DFT results

Within r2SCAN meta-GGA, Zr2CoNiGeSb in I212121 is found to have a net magnetic moment μ of 0.00 μB/atom.
Within r2SCAN meta-GGA, LiLaGaNbN<sub>4</sub> in P3<sub>1</sub>, no. 144 is found to have a bulk modulus B of 103 GPa.
Within r2SCAN+rVV10, CsCl-type AgF is found to have a density of 8.16 g/cm3, an energy above the convex hull of competing phases of -12 meV per atom and a cohesive energy of the solid of 3.19 eV/atom. In experiments on AgF (NaCl type, Fm-3m), the cohesive energy is 135.5 kcal/mol. In experiments on AgF (rock salt (B1), Fm-3m), the density is 7.076 g/cm³.
FePt<sub>3</sub>Be<sub>2</sub> in P4/mmm, no. 123 was studied in r2SCAN meta-GGA, where its net magnetic moment μ equals 0.60 μB/atom.
the ScMnPt<sub>2</sub> (101) surface in P4/mmm, no. 123 was studied in r2SCAN meta-GGA, where its γ<sub>surf</sub> equals 1.78 J/m².
the Be<sub>2</sub>TeSe (102) surface in I-42d, no. 122 was studied in r2SCAN meta-GGA, where its valence band maximum below the vacuum level equals 5.83 eV.
Within r2SCAN+rVV10, Cs<sub>2</sub>InGaTe<sub>4</sub> in C2/c, no. 15 is found to have a modulus of elasticity in shear of 7 GPa and an E of 19 GPa.
murdochite (PbCu<sub>6</sub>O<sub>8</sub>) (temperature: 300, grain: 50) was studied in r2SCAN+U (remark: without scattering by spins), where its maximum directional κ<sub>L</sub> at room temperature from the r2SCAN+U phonon Boltzmann transport equation equals 15.47 W/mK, its directionally averaged isotopically pure lattice thermal conductivity κ<sub>lat</sub> at room temperature from the Boltzmann transport equation with r²SCAN+U equals 15.84 W/mK, its κ<sub>ph</sub>,a (300 K, r2SCAN+U BTE) equals 15.47 W/mK, its lattice thermal conductivity along the b axis at room temperature (BTE, r2SCAN+U) equals 15.47 W/mK and its r²SCAN+U Boltzmann transport lattice thermal conductivity κ<sub>lat</sub> along [001] at room temperature equals 15.47 W/mK.
LiAlWSiN<sub>4</sub> in R3m, no. 160 was studied in r2SCAN meta-GGA, where its bulk modulus B equals 185 GPa.
CrVO2(OH)2 in P21/c was studied in HSE06 hybrid DFT, where its theoretical lowest direct bandgap equals 2.48 eV.
TiNiGe half-Heusler (temperature: 300, bands: hse06, carriers: holes, doping: 19) was studied in AMSET without the carriers' screening of phonons (r2SCAN's bands fitted to HSE06's, with spin-orbit coupling), where its 1/τ<sub>POP</sub> (holes, pure crystal, 300 K) equals 13.2 per ps and its Seebeck coefficient calculated with AMSET at room temperature and a hole concentration of 10¹⁹ cm⁻³ equals 449 μV K⁻¹.
Within AMSET without the carriers' screening of phonons (r2SCAN's bands fitted to HSE06's, with spin-orbit coupling), GeS in R-3m (temperature: 300, bands: hse06, carriers: holes, doping: 19) is found to have a Seebeck coefficient calculated with AMSET at room temperature and a hole concentration of 10¹⁹ cm⁻³ of 307 μV K⁻¹, an AMSET power factor S²σ at optimal hole doping at room temperature of 11.4 μW/(cm K²), a (S²σ)_max for hole doping along the highest-PF axis (AMSET, T = 300 K) of 12.5 μW/(cm K²), a ratio of the maximum p-type power factor along the best axis to the worst-axis power factor at the same carrier concentration (AMSET, 300 K) of 1.4 and a p-type zT_max at room temperature for an assumed κ<sub>lat</sub> of 0.27.
Ac<sub>2</sub>Nb<sub>2</sub>O<sub>7</sub> in Fd-3m, no. 227 was studied in r2SCAN meta-GGA, where its theoretical electronic band gap equals 0.00 eV.
Within r2SCAN with the coupling to phonons, K<sub>3</sub>La<sub>2</sub>AsS<sub>2</sub> in R-3m, no. 166 (spin-orbit: if heavy) is found to have a r2SCAN electronic specific heat coefficient γ, including any spin-orbit correction of 8.70 mJ/(mol K²).
Within r2SCAN+rVV10, LiSb<sub>3</sub>Te<sub>2</sub> in P-3m1, no. 164 is found to have a bulk modulus B of 42 GPa.
Within r2SCAN meta-GGA, the Sr<sub>6</sub>Sn<sub>2</sub>NH (110) surface in Fm-3m, no. 225 is found to have a γ<sub>surf</sub> of 0.77 J/m².
anti-CdI2-type Ti2O in P-3m1 was studied in optB86b-vdW, where its ΔH<sub>f</sub> equals -1.95 eV/atom.
Within r2SCAN meta-GGA, LiVO3 in C2/c is found to have a net magnetic moment μ of 0.00 μB/atom.
Cu<sub>3</sub>CdSi<sub>4</sub>O<sub>12</sub> in Im-3, no. 204 was studied in r2SCAN+U, where its bulk modulus B equals 282 GPa.
Within r2SCAN meta-GGA, the Pd<sub>2</sub>AgAu<sub>2</sub> (100) surface in Cmmm, no. 65 is found to have a γ<sub>surf</sub> of 1.33 J/m².
Within r2SCAN+U, Cr<sub>2</sub>TiV<sub>2</sub>O<sub>10</sub> in P-1, no. 2 is found to have a largest site-resolved magnetic moment of 2.40 μ_B, a spontaneous magnetization of 0.20 T and a min(E<sub>non</sub>-FM) − E<sub>FM</sub> of -4 meV per magnetic atom.
TiCl<sub>2</sub> in P6<sub>3</sub>/mmc, no. 194 was studied in HSE06+D3, where its ΔH<sub>f</sub> equals -1.76 eV/atom. Experiment gives TiCl2 (CdI2 type, P-3m1) a formation enthalpy of -123.2 kcal/mol, or -1.781 eV/atom (298 K).
CaV2O6 in Pmn21 was studied in HSE06 hybrid DFT, where its theoretical electronic band gap equals 2.24 eV.
Within r2SCAN meta-GGA, the Na<sub>5</sub>C<sub>4</sub>S<sub>2</sub> (010) surface in Cmcm, no. 63 is found to have a γ<sub>surf</sub> of 0.20 J/m².